First-principles data

1. MgKAsCl₆ (P312): PET-MAD-S 1.6 (machine-learned potential) (remark: without LO-TO splitting) highest zone-center phonon frequency 315 cm⁻¹
2. ScGe (Cmcm), +1.5% [001]/[100] shear strain: BLYP calculated band gap 0.00 eV
3. PtRhTi₂Ge₂ (P6̄m2): HSE06 formation energy -0.87 eV per atom
4. ZrBaF₆ (Fm3̄m): r2SCAN calculated band gap 7.75 eV
5. Zn₇S₂Se₂Te₃ (R3m): PET-OMat-S+D3(BJ) (machine-learned potential) bulk modulus 57 GPa
6. Pd2CdCu3 (P4/mmm): PBEsol lowest optical phonon at the zone centre (negative if imaginary) 100.5 cm⁻¹
7. TiVB₂ (Amm2), at 10 GPa: PBEsol calculated band gap 0.00 eV
8. LaSi₂TaO₈ (I4̄): PBE0 calculated band gap 5.43 eV